First-principles data

crystal, space group, case, functional, VBM depth below vacuum [eV]
UCuPO(1 0 0) slab, "P4/nmm, tetragonal", d_slab = 3.7 Å, hybrid DFT (HSE06), 4.20